Calculated properties

[LAK on r²SCAN geometries] a-In–Ga–Zn–O with cation ratio In:Ga:Zn = 1:4:1, Ga atom (neighbours O at 1.86, 1.86, 1.88 and 1.90 Å; nearest metal Ga at 2.90 Å; 3.8 Å from the defect) at an O vacancy (charge +1; the missing O was bonded to 2 Ga and 1 Zn; nearest metals Ga at 1.7 Å, Zn at 1.7 Å, Ga at 2.9 Å, Ga at 3.1 Å and Ga at 3.3 Å) (remark: a learned potential made the glass; this form is never the stable one in HSE06): net s spin on the atom (in its PAW sphere) = 0.002 electrons, net p spin on the atom (in its PAW sphere) = 0.001 electrons, net d spin on the atom (in its PAW sphere) = 0.001 electrons
[r²SCAN] a-InZnO (In:Zn = 2:1), O atom (neighbours In at 2.16 Å (which has 3 O), In at 2.20 Å (5 O), In at 2.21 Å (6 O), In at 2.44 Å (5 O); 2.79 Å from the defect) at an O vacancy with one H 3.3 Å away (charge 0; as H on metal; the missing O was bonded to 1 In and 2 Zn; the metals nearest to the vacant site are In at 2.0 Å, In at 2.0 Å, In at 2.6 Å, In at 2.7 Å and In at 3.8 Å) (remark: a learned potential made the glass; it may ionize in a larger cell; this form is never the stable one in HSE06): net s spin on the atom (in its PAW sphere) = 0.005 electrons, net p spin on the atom (in its PAW sphere) = 0.050 electrons
[HSE06 on r²SCAN geometries] a-GaZnO (Ga:Zn = 5:1), O atom (neighbours Ga at 1.88 Å (which has 5 O), Ga at 1.91 Å (3 O), Ga at 1.99 Å (6 O); 3.51 Å from the defect) at an O vacancy holding one H (charge 0; as H on metal; the missing O was bonded to 3 Ga; nearest metals Ga at 2.0 Å, Ga at 2.0 Å, Ga at 2.1 Å, Ga at 3.2 Å and Ga at 3.4 Å) (remark: a learned potential made the glass; it may ionize in a larger cell; this form is never the stable one in HSE06): net s spin on the atom (in its PAW sphere) = 0.012 electrons, net p spin on the atom (in its PAW sphere) = 0.040 electrons
[r²SCAN] amorphous InGaZnO4 (cooled at 270 K/ps), O atom (neighbours Zn at 2.03 Å (which has 5 O), In at 2.09 Å (4 O), Zn at 2.20 Å (5 O), In at 2.21 Å (6 O); 3.37 Å from the defect) at an O vacancy holding one H (charge 0; as H on metal; the missing O was bonded to 1 In, 1 Ga and 2 Zn; nearest metals Ga at 1.8 Å, Zn at 1.9 Å, Zn at 2.2 Å, In at 2.4 Å and Zn at 3.4 Å) (remark: a learned potential made the glass; it may ionize in a larger cell; this form is never the stable one in HSE06): net s spin on the atom (in its PAW sphere) = 0.004 electrons, net p spin on the atom (in its PAW sphere) = 0.046 electrons
[r²SCAN] amorphous In-Ga oxide (In:Ga = 1:5), Ga atom (neighbours O at 1.78, 1.83 and 1.90 Å; nearest metal Ga at 3.19 Å; 1.88 Å from the defect) at an O vacancy (charge +1; the missing O was bonded to 3 Ga; nearest metals Ga at 1.9 Å, Ga at 2.0 Å, Ga at 2.4 Å, Ga at 2.9 Å and In at 3.7 Å) (remark: a learned potential made the glass; this form is never the stable one in HSE06): net s spin on the atom (in its PAW sphere) = 0.034 electrons, net p spin on the atom (in its PAW sphere) = 0.053 electrons, net d spin on the atom (in its PAW sphere) = 0.013 electrons
[LAK on r²SCAN geometries] a-In–Ga–Zn–O with cation ratio In:Ga:Zn = 2:1:3, O atom (neighbours Zn at 1.94 Å (which has 4 O), Zn at 2.00 Å (4 O), In at 2.11 Å (5 O), In at 2.44 Å (4 O); 3.03 Å from the defect) at an O vacancy with one H 3.0 Å away (charge 0; as H on metal; the missing O was bonded to 2 In and 2 Zn; the metals nearest to the vacant site are In at 1.8 Å, Zn at 2.1 Å, Zn at 2.1 Å, Zn at 2.5 Å and Zn at 3.4 Å) (remark: a learned potential made the glass; the structure isn't a minimum in HSE06; this form is never the stable one in HSE06): net s spin on the atom (in its PAW sphere) = 0.005 electrons, net p spin on the atom (in its PAW sphere) = 0.057 electrons
[LAK on r²SCAN geometries] amorphous In-Ga oxide (In:Ga = 1:2), Ga atom (neighbours O at 1.83, 1.84, 1.85 and 1.89 Å; nearest metal Ga at 3.03 Å; 5.36 Å from the defect) at an O vacancy holding one H (charge 0; as H on metal; the missing O was bonded to 1 In and 3 Ga; nearest metals Ga at 1.4 Å, Ga at 2.2 Å, In at 2.3 Å, Ga at 2.7 Å and Ga at 3.3 Å) (remark: a learned potential made the glass; it may ionize in a larger cell; this form is never the stable one in HSE06): net s spin on the atom (in its PAW sphere) = 0.005 electrons, net p spin on the atom (in its PAW sphere) = 0.004 electrons, net d spin on the atom (in its PAW sphere) = 0.001 electrons
[LAK on r²SCAN geometries] amorphous In-Ga-Zn oxide (In:Ga:Zn = 1:1:2), In atom (neighbours O at 2.06, 2.13, 2.15 and 2.23 Å; H at 1.93 Å; nearest metal Zn at 3.03 Å; 1.93 Å from the defect) at an O vacancy holding one H (charge 0; as H on metal; the missing O was bonded to 2 In and 2 Zn; nearest metals In at 2.0 Å, Zn at 2.1 Å, In at 2.2 Å, Zn at 2.2 Å and Zn at 3.5 Å) (remark: a learned potential made the glass; this form is never the stable one in HSE06): net s spin on the atom (in its PAW sphere) = 0.008 electrons, net p spin on the atom (in its PAW sphere) = 0.010 electrons, net d spin on the atom (in its PAW sphere) = 0.004 electrons
[HSE06 on r²SCAN geometries] a-In–Ga–Zn–O with cation ratio In:Ga:Zn = 2:3:1, Zn atom (neighbours O at 1.92, 1.99, 2.05 and 2.45 Å; H at 1.72 Å; nearest metal Ga at 2.99 Å; 1.72 Å from the defect) at an O vacancy holding one H (charge 0; as H on metal; the missing O was bonded to 2 In, 1 Ga and 1 Zn; nearest metals In at 2.0 Å, Zn at 2.2 Å, Ga at 2.4 Å, In at 2.9 Å and Ga at 3.5 Å) (remark: a learned potential made the glass; it may ionize in a larger cell; this form is never the stable one in HSE06): net s spin on the atom (in its PAW sphere) = 0.003 electrons, net p spin on the atom (in its PAW sphere) = 0.005 electrons, net d spin on the atom (in its PAW sphere) = 0.004 electrons
[r²SCAN] a-GaZnO (Ga:Zn = 1:2), Ga atom (neighbours O at 1.88, 1.95, 1.97 and 2.05 Å; nearest metal Zn at 2.76 Å; 2.64 Å from the defect) with the most spin in its sphere at an O vacancy holding one H (charge 0; as H on metal; the missing O was bonded to 2 Ga and 1 Zn; nearest metals Zn at 1.6 Å, Ga at 2.0 Å, Ga at 2.6 Å, Ga at 3.2 Å and Zn at 3.2 Å) (remark: a learned potential made the glass; it may ionize in a larger cell; this form is never the stable one in HSE06): net s spin on the atom (in its PAW sphere) = 0.089 electrons, net p spin on the atom (in its PAW sphere) = 0.079 electrons, net d spin on the atom (in its PAW sphere) = 0.016 electrons
[r²SCAN] a-In–Ga–Zn–O with cation ratio In:Ga:Zn = 3:1:2, Ga atom (neighbours O at 1.86, 1.88, 1.94 and 2.30 Å; nearest metal Ga at 2.97 Å; 1.69 Å from the defect) with the most spin in its sphere at an O vacancy with one H 2.7 Å away (charge 0; as H on metal; the missing O was bonded to 1 In, 1 Ga and 2 Zn; the metals nearest to the vacant site are Ga at 1.7 Å, In at 2.0 Å, Zn at 2.8 Å, Zn at 3.0 Å and Zn at 3.0 Å) (remark: a learned potential made the glass; it may ionize in a larger cell; this form is never the stable one in HSE06): net s spin on the atom (in its PAW sphere) = 0.094 electrons, net p spin on the atom (in its PAW sphere) = 0.099 electrons, net d spin on the atom (in its PAW sphere) = 0.008 electrons
[r²SCAN] amorphous In-Ga-Zn oxide (In:Ga:Zn = 3:1:1), In atom (neighbours O at 2.09, 2.11, 2.15 and 2.21 Å; nearest metal In at 3.15 Å; 2.01 Å from the defect) with the most spin in its sphere at an O vacancy with one H 3.0 Å away (charge 0; as H on metal; the missing O was bonded to 2 In, 1 Ga and 1 Zn; the metals nearest to the vacant site are In at 2.0 Å, In at 2.1 Å, In at 2.5 Å, Zn at 2.6 Å and Ga at 3.2 Å) (remark: a learned potential made the glass; this form is never the stable one in HSE06): net s spin on the atom (in its PAW sphere) = 0.079 electrons, net p spin on the atom (in its PAW sphere) = 0.063 electrons, net d spin on the atom (in its PAW sphere) = 0.009 electrons
[LAK on r²SCAN geometries] amorphous In-Ga-Zn oxide (In:Ga:Zn = 5:1:6), O atom (neighbours Ga at 1.87 Å (which has 3 O), Zn at 1.92 Å (4 O), Zn at 2.04 Å (5 O), In at 2.43 Å (6 O); 2.78 Å from the defect) at an O vacancy holding one H (charge 0; as H on metal; the missing O was bonded to 1 In, 1 Ga and 1 Zn; nearest metals Zn at 1.7 Å, Ga at 1.8 Å, In at 2.3 Å, Zn at 3.4 Å and Zn at 3.5 Å) (remark: a learned potential made the glass; it may ionize in a larger cell; this form is never the stable one in HSE06): net s spin on the atom (in its PAW sphere) = 0.004 electrons, net p spin on the atom (in its PAW sphere) = 0.058 electrons
[r²SCAN] amorphous Ga2O3, Ga atom (neighbours O at 1.85, 1.89 and 1.95 Å; H at 1.67 Å; nearest metal Ga at 2.95 Å; 1.52 Å from the defect) at an O vacancy holding one H (charge 0; as H on metal; the missing O was bonded to 3 Ga; nearest metals Ga at 1.5 Å, Ga at 1.7 Å, Ga at 2.7 Å, Ga at 2.8 Å and Ga at 3.4 Å) (remark: a learned potential made the glass; this form is never the stable one in HSE06): net s spin on the atom (in its PAW sphere) = 0.002 electrons, net p spin on the atom (in its PAW sphere) = 0.021 electrons, net d spin on the atom (in its PAW sphere) = 0.018 electrons
[LAK on r²SCAN geometries] a-GaZnO (Ga:Zn = 1:5), Ga atom (neighbours O at 1.81, 1.82, 1.86 and 1.88 Å; nearest metal Zn at 2.87 Å; 4.73 Å from the defect) at an O vacancy holding one H (charge 0; as H on metal; the missing O was bonded to 1 Ga and 2 Zn; nearest metals Ga at 1.8 Å, Zn at 1.9 Å, Zn at 1.9 Å, Zn at 3.2 Å and Zn at 3.3 Å) (remark: a learned potential made the glass; it may ionize in a larger cell; this form is never the stable one in HSE06): net s spin on the atom (in its PAW sphere) = 0.002 electrons, net p spin on the atom (in its PAW sphere) = 0.001 electrons, net d spin on the atom (in its PAW sphere) = 0.001 electrons
[r²SCAN] a-In–Ga–Zn–O with cation ratio In:Ga:Zn = 2:1:2, Zn atom (neighbours O at 1.90 and 1.99 Å; H at 1.69 Å; nearest metal In at 2.77 Å; 1.69 Å from the defect) at an O vacancy holding one H (charge 0; as H on metal; the missing O was bonded to 2 In and 1 Zn; nearest metals Zn at 1.8 Å, In at 2.2 Å, In at 2.3 Å, Zn at 2.9 Å and Ga at 3.5 Å) (remark: a learned potential made the glass; it may ionize in a larger cell; this form is never the stable one in HSE06): net s spin on the atom (in its PAW sphere) = 0.053 electrons, net p spin on the atom (in its PAW sphere) = 0.060 electrons, net d spin on the atom (in its PAW sphere) = 0.006 electrons